{"formula": "Zn2TiSe2S2", "sg": "Fmm2", "xc": "rVV10", "calculated band-gap energy [eV]": 0.8}
{"formula": "rhombohedral ordered In0.5Ga0.5S0.75Se0.25", "sg": "R3m, #160", "xc": "HLE16", "calculated band-gap energy [eV]": 1.5}
{"formula": "rhombohedral MgSnBr6", "sg": "R-3, #148", "xc": "hybrid DFT (HSE06)", "calculated band-gap energy [eV]": 2.2}
{"formula": "antiperovskite Ti3InN", "xc": "DFT (r2SCAN)", "calculated band-gap energy [eV]": 0.0}